First-principles data

[r²SCAN] Sc3Ru2Ga [No. 123]: ΔHf = -0.68 eV/atom
[r2SCAN+rVV10] Y4SnSe2S [No. 74]: R(450 nm) = 34 %, R(550 nm) = 32 %, R(633 nm) = 32 %, R(650 nm) = 32 %